At the PBEsol on HSE06 geometries level, N on O's site next to W on Hf's site in HfZrO4 (Pc) (polar orthorhombic phase, Hf and Zr in alternate (001) planes, charge -1, spin 1, on the O site with 2 Hf and 2 Zr at a mean 2.19 Å, about C1 symmetry, nucleus: W with 1 N at 2.05 Å and 6 O at 2.06 to 2.30 Å, part of the defect and with the most spin) shows a spin-up minus spin-down electron count in the atom's Voronoi cell of 1.326 electrons. At the DD-PBE0 on HSE06 geometries level, a Ca–S defect pair (Ca_Hf–S_O) in monoclinic HfO2 (charge -1, spin 1/2, on the O site with 3 Hf at a mean 2.08 Å, about C1 symmetry, nucleus: Hf with 6 O at 2.03 to 2.20 Å and 1 S at 2.47 Å, 2.47 Å from the atom with the most spin) (remark: this charge is never the stable one) shows a spin-up minus spin-down electron count in the atom's Voronoi cell of 0.000 electrons. According to DD-PBE0 on HSE06 geometries, a Ge–Cu defect pair (Ge_Si–Cu_i) in Si (charge 0, spin 1/2, about C2v symmetry, nucleus: Si with 3 Si at 2.35 to 2.38 Å, 1 Ge at 2.44 Å and 1 Cu at 2.45 Å, 2.45 Å from the atom with the most spin, mean of 2 alike) (remark: probably depends on the cell's size) has a spin-up minus spin-down electron count in the atom's Voronoi cell of 0.016 electrons. According to hybrid DFT (HSE06), a Mn–P defect pair (Mn_Ga–P_N) in GaN (charge 0, spin 2, about C3v symmetry, nucleus: Ga with 4 N at 1.93 to 1.98 Å, 2.86 Å from the atom with the most spin, mean of 3 alike) has a spin-up minus spin-down electron count in the atom's Voronoi cell of 0.003 electrons, a l = 0 projected spin population in the atom's PAW sphere of 0.001 electrons, a l = 1 component of the spin population in the atom's PAW sphere of -0.001 electrons and a Nd↑ − Nd↓ in the atom's PAW sphere of 0.002 electrons. At the hybrid DFT (HSE06) level, Y on Al's site next to Y on Al's site in alpha-Al2O3 (R-3c) (charge +2, spin 1, about C1 symmetry, nucleus: Y with 8 O at 2.07 to 2.99 Å, part of the defect, 4.27 Å from the atom with the most spin) shows a spin-up minus spin-down electron count in the atom's Voronoi cell of 0.015 electrons, a l = 0 projected spin population in the atom's PAW sphere of 0.003 electrons, a l = 1 component of the spin population in the atom's PAW sphere of 0.026 electrons, a Nd↑ − Nd↓ in the atom's PAW sphere of 0.016 electrons and a f-projected spin magnetization within the atom's PAW sphere of 0.006 electrons. At the r2SCAN on HSE06 geometries level, Au replacing Ga (Au_Ga) in GaAs (charge +1, spin 3/2, about C3v symmetry, nucleus: As with 4 Ga at 2.45 to 2.46 Å, 6.21 Å from the atom with the most spin, mean of 3 alike) (remark: the ground state is unsure) shows a spin-up minus spin-down electron count in the atom's Voronoi cell of 0.036 electrons. At the r2SCAN on HSE06 geometries level, Ru on Zr's site in monoclinic ZrO2 (P21/c) (charge +1, spin 3/2, about C1 symmetry, nucleus: Zr with 7 O at 2.05 to 2.33 Å, 3.37 Å from the atom with the most spin) shows a spin-up minus spin-down electron count in the atom's Voronoi cell of 0.006 electrons. At the r2SCAN on HSE06 geometries level, a Ga–vacancy defect pair (Ga_Si–V_Si) in zinc-blende Si0.5Ge0.5 (an ordered alloy, charge 0, spin 1/2, about C1 symmetry, nucleus: Ge with 3 Si at 2.40 to 2.41 Å, with the most spin) shows a spin-up minus spin-down electron count in the atom's Voronoi cell of 0.380 electrons. At the DD-PBE0 on HSE06 geometries level, an Y–vacancy defect pair (Y_La–V_O) in A-type La2O3 (charge -1, spin 1/2, on the O site with 6 La at a mean 2.73 Å, about C1 symmetry, nucleus: La with 7 O at 2.36 to 2.84 Å, with the most spin) (remark: this charge is never the stable one; the defect's images may have set the spin's place) shows a spin-up minus spin-down electron count in the atom's Voronoi cell of 0.081 electrons. At the PBEsol on HSE06 geometries level, a Hf–S defect pair (Hf_Si–S_O) in low quartz (SiO2) (charge -1, spin 1/2, about C1 symmetry, nucleus: Si with 3 O at 1.64 to 1.66 Å and 1 S at 2.06 Å, 3.03 Å from the atom with the most spin) (remark: this charge is never the stable one) shows a spin-up minus spin-down electron count in the atom's Voronoi cell of 0.186 electrons. According to DD-PBE0 on HSE06 geometries, a vacancy–H defect pair (V_Ga–H_i) in GaP (charge 0, spin 1, about C3v symmetry, nucleus: P with 1 H at 1.41 Å and 3 Ga at 2.36 Å, 3.94 Å from the atom with the most spin) has a spin-up minus spin-down electron count in the atom's Voronoi cell of 0.008 electrons. According to hybrid DFT (HSE06), a C–S defect pair (C_Si–S_C) in 4H-SiC (4H polytype, charge +1, spin 1/2, on the hexagonal site of C and the quasi-cubic site of Si, about Cs symmetry, nucleus: Si with 4 C at 1.87 to 1.89 Å, 2.61 Å from the atom with the most spin, mean of 2 alike) has a spin-up minus spin-down electron count in the atom's Voronoi cell of 0.034 electrons, a l = 0 projected spin population in the atom's PAW sphere of 0.006 electrons, a l = 1 component of the spin population in the atom's PAW sphere of 0.006 electrons and a Nd↑ − Nd↓ in the atom's PAW sphere of 0.007 electrons.